DFT results

We ran r2SCAN+rVV10 on polar orthorhombic (Pca21) HfO2 with Ce on 12.5% of the cation sites (clamped to the polar phase's (001) plane at -2% biaxial strain, in its own lowest orientation, one quasi-random Hf28Ce4O64 cell) (remark: not checked against measurements) and found that its shortest edge of the pseudocubic cell is 4.971 Å, its middle edge of the pseudocubic cell is 5.167 Å and its longest edge of the pseudocubic cell is 5.296 Å.
We ran r2SCAN on polar orthorhombic (Pca21) ZrO₂ with Ga on 6.25% of the cation sites and compensating vacancies on 1.56% of the O sites (coherent with the (001) plane of the polar phase at +1% biaxial strain, in its own most stable orientation, one SQS supercell (Zr₃₀Ga₂O₆₃)) (remark: not checked against measurements) and found that its shortest edge of the pseudocubic cell is 5.039 Å, its middle edge of the pseudocubic cell is 5.112 Å and its longest edge of the pseudocubic cell is 5.333 Å.
We ran LDA on tetragonal (P42/nmc) Hf0.5Zr0.5O2 with Al on 3.12% of the cation sites, Gd on 3.12% of the cation sites and compensating vacancies on 1.56% of the O sites (stress-free, one quasi-random Hf15Zr15AlGdO63 cell) (remark: not checked against measurements) and found that its shortest edge of the pseudocubic cell is 5.022 Å, its middle edge of the pseudocubic cell is 5.029 Å and its longest edge of the pseudocubic cell is 5.101 Å.
We ran r2SCAN+rVV10 on tetragonal (P42/nmc) HfO2 with Sc on 6.25% of the cation sites and V on 6.25% of the cation sites (stress-free, one quasi-random Hf28Sc2V2O64 cell) (remark: not checked against measurements; the tetragonal cell is distorted, and is tetragonal only on average) and found that its shortest edge of the pseudocubic cell is 5.041 Å, its middle edge of the pseudocubic cell is 5.054 Å and its longest edge of the pseudocubic cell is 5.180 Å.
When tetragonal (P42/nmc) HfO2 with Tb on 18.8% of the cation sites and compensating vacancies on 4.69% of the O sites (stress-free, one quasi-random Hf26Tb6O61 cell) is calculated with HSE06 (remark: not checked against measurements; the tetragonal cell is distorted, and is tetragonal only on average; nearer to cubic than to tetragonal), the shortest edge of the pseudocubic cell is 5.137 Å, the middle edge of the pseudocubic cell is 5.143 Å and the longest edge of the pseudocubic cell is 5.149 Å.
When monoclinic ZrO₂, space group P21/c, with Ba on 3.12% and W on 3.12% of cation sites (fully relaxed, single Zr₃₀BaWO₆₄ SQS) is calculated with HSE06 (remark: not checked against measurements), the shortest edge of the pseudocubic cell is 5.176 Å, the middle edge of the pseudocubic cell is 5.207 Å and the longest edge of the pseudocubic cell is 5.356 Å.
When Ho-doped antipolar orthorhombic Pbca Hf₀.₅Zr₀.₅O₂ with 12.5% Ho on the cation sites and 3.12% charge-compensating O vacancies on the O sites (fully relaxed, single Hf₁₄Zr₁₄Ho₄O₆₂ SQS) is calculated with LDA (remark: not checked against measurements), the shortest edge of the pseudocubic cell is 5.018 Å, the middle edge of the pseudocubic cell is 5.075 Å and the longest edge of the pseudocubic cell is 5.202 Å.
We ran LDA on aluminum and vanadium co-doped HfO₂, antipolar orthorhombic phase (Pbca), at 3.12% and 3.12% of cation sites, respectively (fully relaxed, single Hf₃₀AlVO₆₄ SQS) (remark: not checked against measurements) and found that its shortest edge of the pseudocubic cell is 4.931 Å, its middle edge of the pseudocubic cell is 4.985 Å and its longest edge of the pseudocubic cell is 5.151 Å.
We ran r2SCAN on tetragonal (P42/nmc) HfO₂ co-doped with 3.12 at.% La and 3.12 at.% V (cation basis) (fully relaxed, single Hf₃₀LaVO₆₄ SQS) (remark: not checked against measurements; the tetragonal cell is distorted, and is tetragonal only on average) and found that its shortest edge of the pseudocubic cell is 5.080 Å, its middle edge of the pseudocubic cell is 5.090 Å and its longest edge of the pseudocubic cell is 5.240 Å.
We ran r2SCAN on calcium and tungsten co-doped HfO₂, antipolar orthorhombic phase (Pbca), at 3.12% and 3.12% of cation sites, respectively (fully relaxed, single Hf₃₀CaWO₆₄ SQS) (remark: not checked against measurements) and found that its shortest edge of the pseudocubic cell is 5.011 Å, its middle edge of the pseudocubic cell is 5.069 Å and its longest edge of the pseudocubic cell is 5.230 Å.
When polar orthorhombic (Pca21) Hf0.5Zr0.5O2 with Ba on 3.12% of the cation sites and compensating vacancies on 1.56% of the O sites (clamped to the polar phase's (111) plane at -3% biaxial strain, in its own lowest orientation, one quasi-random Zr16Hf15BaO63 cell) is calculated with r2SCAN (remark: not checked against measurements), the shortest edge of the pseudocubic cell is 5.005 Å, the middle edge of the pseudocubic cell is 5.054 Å and the longest edge of the pseudocubic cell is 5.216 Å.
We ran PBEsol on antipolar orthorhombic (Pbca) ZrO2 with Be on 3.12% of the cation sites and compensating vacancies on 1.56% of the O sites (clamped to the polar phase's (111) plane at -2% biaxial strain, in its own lowest orientation, one quasi-random Zr31BeO63 cell) (remark: not checked against measurements) and found that its shortest edge of the pseudocubic cell is 5.002 Å, its middle edge of the pseudocubic cell is 5.050 Å and its longest edge of the pseudocubic cell is 5.211 Å.